Simulation summary

* orthorhombic antimony selenide (Pnma, No. 62): DFT-HSE06 least vertical distance from the electrons' band to the next, near its edge, in HSE06, up to 5 eV 0.00 eV, greatest mass of either carrier in any direction in HSE06 3.46 mₑ
* sulvanite-type copper tantalum telluride: DFT-HSE06 least vertical distance from the electrons' band to the next, near its edge, in HSE06, up to 5 eV 0.28 eV